Simulation summary

We ran transition-state theory on r2SCAN+rVV10 on the reaction HfCl4 → HfCl3* + Cl* at a full inhibitor layer of benzoic acid (bound by PhCOOH + OH* → C7H5O2* + H2O; 5.0 per nm²), less one molecule per cell, on OH-terminated amorphous HfO2 (6.7 OH nm⁻²) (1.19 nm² slab cell, gas phase at 10 Pa) (remark: not checked against measurements; from a constrained structure, not a true saddle; one patch of a glass that a learned potential made; the top may be a constrained point on the way into the layer; with estimated vibrations) and found that its log10 of the pre-exponential factor for the reaction from the adsorbed state in s⁻¹ at 250 °C is 12.5 and its decadic logarithm of the rate coefficient in s⁻¹ for reaction out of the adsorbed state at 250 °C is 6.1.
We ran transition-state theory on rev-vdW-DF2//r2SCAN+rVV10 on HfCl4 adsorbed on a full inhibitor layer of octylphosphonic acid (bound by OctPO3H2 + OH* → PC8H18O3* + H2O; 4.1 per nm²) on OH-terminated amorphous SiO2 (4.1 OH nm⁻²) (1.45 nm² slab cell, gas phase at 10 Pa) (remark: not checked against measurements; one patch of a glass that a learned potential made; the slab has a lower form; with estimated vibrations) and found that its lg θeq for molecular adsorption at 250 °C, with no reactions considered is -9.3.
When the reaction Ru(tmm)(CO)3 → C7H5O3Ru* + H* (by C-H scission; Ru(tmm)(CO)3 = tricarbonyl(trimethylenemethane)ruthenium) at a full inhibitor layer of acetone (bound by acetone → C3H5O* + ½ H2; 4.4 per nm²) on bare Ru(0001) (1.57 nm² cell) is calculated with r2SCAN+rVV10 (remark: an unconfirmed saddle; the inhibitors move aside, over an unknown barrier), the q_Bader of the reacting Ru atom at the transition state is 0.12 e, the q_Bader of the reacting C atom at the transition state is -0.34 e and the q_Bader of the reacting H atom at the transition state is -0.03 e.
We ran optB88-vdW//r2SCAN+rVV10 on the reaction [C6H5O3P]H* + Ru(EtCp)2 → [C6H5O3P]Ru(EtCp)* + EtCpH (Ru(EtCp)2 = bis(ethylcyclopentadienyl)ruthenium) at a full inhibitor layer of phenylphosphonic acid (bound by PhPO3H2 → PC6H6O3* + ½ H2; 4.5 per nm²) on clean TiN(100) surface (in-plane cell area 1.78 nm²) (remark: not checked against measurements; from a constrained structure, not a true saddle; its electronic state is in doubt) and found that its activation energy from the adsorbed state is 7.28 eV.
We ran rev-vdW-DF2//r2SCAN+rVV10 on the reaction [C5H15N2Si]* + Hf(NMe2)4 → NMe2* + [C5H15N2Si]Hf(NMe2)3* (Hf(NMe2)4 = tetrakis(dimethylamido)hafnium) at a full inhibitor layer of tris(dimethylamino)(methyl)silane (bound by SiMe(NMe2)3 → SiC5H15N2* + C2H6N*; 1.3 per nm²) on clean (110) facet of W (in-plane cell area 1.48 nm²) (remark: not checked against measurements; from a constrained structure, not a true saddle) and found that its apparent activation energy relative to the separated reactants is 3.07 eV and its activation energy from the adsorbed state is 3.87 eV.